Formula & Space group & System & Theory & Remark & Result \\
\hline
MnIn2S2Se2 & Cm & - & GGA-PBEsol & - & N(E) within ~0.4 eV of E_F 0.171 states/eV per atom; highest spin moment of any atom 3.831 μ_B \\
tetragonal Mg2YAu2 & #139 & Cu substituting for Au (Cu(Au)), site fraction 1/10 & GGA-PBEsol & - & N(E) within ~0.4 eV of E_F 0.534 states/eV per atom \\
monoclinic Zr7C3N4 & #8 & - & GGA-PBEsol & - & N(E) within ~0.4 eV of E_F 0.238 states/eV per atom \\
tetragonal La2Au4Ga3Si & #115 & neutral antisite La on the Ga sublattice (La(Ga)) (4-fold site), 30-atom host supercell & GGA-PBEsol & - & N(E) within ~0.4 eV of E_F 0.485 states/eV per atom \\
BaCaMn2O5 & P4/mmm & - & GGA-PBEsol & not the ground state & N(E) within ~0.4 eV of E_F 0.284 states/eV per atom; spin polarization near the Fermi level 19.99 %; highest spin moment of any atom 3.201 μ_B \\
orthorhombic HfTa2WSi2 & #42 & neutral antisite Hf on the W sublattice (Hf(W)), 36-atom host supercell & TM & - & N(E) within ~0.4 eV of E_F 0.581 states/eV per atom \\
hexagonal URuSb & #189 & Ir substituting for Ru (Ir(Ru)) (next to 3 Sb and 6 U), site fraction 1/9 & DFT-LDA & - & N(E) within ~0.4 eV of E_F 2.057 states/eV per atom; spin polarization near the Fermi level 66.53 %; total spin moment m_s of the cell 18.98 μ_B; highest spin moment of any atom 1.851 μ_B \\
alpha-molybdenum diboride & - & - & HSE06 hybrid DFT & - & N(E) within ~0.4 eV of E_F 0.410 states/eV per atom \\
monoclinic Ba2CuAgF12 & #12 & - & r2SCAN meta-GGA & - & N(E) within ~0.4 eV of E_F 0.508 states/eV per atom; ΔE_mix vs. C2/m BaAgF6 and C2/m BaCuF6 16.42 meV/atom \\
A15 V3Pt & #223 & - & AM05 & - & N(E) within ~0.4 eV of E_F 1.243 states/eV per atom \\
Co2ZrSi2 & I4/mmm & Cd substituting for Zr, 1 in 5 & r2SCAN+SOC & - & N(E) within ~0.4 eV of E_F 0.480 states/eV per atom \\
tetragonal ZrNbRu2 & #123 & neutral antisite Nb on the Zr sublattice (Nb(Zr)), 32-atom host supercell & GGA-PBEsol & - & N(E) within ~0.4 eV of E_F 0.860 states/eV per atom \\